{"compound": "NS2O", "space_group": "#2", "system": "2 GPa", "method": "HSE06+D3(BJ)", "calculated VBM–CBM gap [eV]": 2.72}
{"compound": "K2RbSc3Se6", "space_group": "#8", "method": "DD-r2SCANH", "calculated VBM–CBM gap [eV]": 2.90}
{"compound": "Cs2LaBiS4", "space_group": "#10", "system": "lattice fixed to that of Cs2LaBiSe4", "method": "HSE06 hybrid DFT", "calculated VBM–CBM gap [eV]": 2.38}
{"compound": "pyrophyllite dehydroxylate (Al2Si4O11)", "system": "+2.25% equibiaxial strain in (001), other strain components zero", "method": "evGW@r2SCAN", "calculated VBM–CBM gap [eV]": 8.27}
{"compound": "pyrochlore Lu2Ti2O7", "space_group": "Fd-3m", "method": "HSE06 hybrid DFT", "calculated VBM–CBM gap [eV]": 4.32}
{"compound": "HgZnTe2", "space_group": "#115", "system": "+1.5% (001) biaxial strain", "method": "GW (G0W0 from r2SCAN)", "calculated VBM–CBM gap [eV]": 0.80}
{"compound": "Sr2OTe", "space_group": "P4/nmm", "method": "HSE06 hybrid DFT", "calculated VBM–CBM gap [eV]": 2.84}
{"compound": "ErIrSi3", "space_group": "I4mm", "method": "PBEsol+U+SOC", "calculated VBM–CBM gap [eV]": 0.00}
{"compound": "Ti3V3C2N4", "space_group": "P3m1", "method": "DFT (PBEsol)", "calculated VBM–CBM gap [eV]": 0.00}
{"compound": "BaCa3CdTe5", "space_group": "#8", "method": "HSE06 hybrid DFT", "calculated VBM–CBM gap [eV]": 2.16}
{"compound": "MgScTi", "space_group": "#129", "method": "HSE06 hybrid DFT", "calculated VBM–CBM gap [eV]": 0.00}
{"compound": "In4N2PSb", "space_group": "#156", "system": "-2% (0001) biaxial strain", "method": "WC", "calculated VBM–CBM gap [eV]": 0.00}